| Formula | Space group | Functional | Theoretical minimum vertical gap between the valence and conduction bands [eV] | Theoretical band gap in the presence of spin-orbit coupling [eV] | Theoretical direct band gap with SOC [eV] |
|---|---|---|---|---|---|
| BiSc3S6 | P21/m | HSE06 hybrid DFT | 2.45 | 1.97 | 2.08 |